First-principles data

formula & space group & system & functional & remark & isotropic part of the ⁸⁹Y hyperfine tensor [MHz] & A_dip(⁸⁹Y) (A∥ = A_iso + 2A_dip) [MHz] \\
\hline
cubic Y2O3 & Ia-3 & Zr on Y's site next to a vacancy of Y, charge -1, spin 1/2, on the Y site with 6 O at a mean 2.28 Å and the Y site with 6 O at a mean 2.28 Å, about C1 symmetry, nucleus: Y with 6 O at 2.11 to 2.40 Å, 2.4 Å from the atom with the most spin & HSE06 & this charge is never the stable one; the isotropic part lacks core polarization & 5.28 & -0.71 \\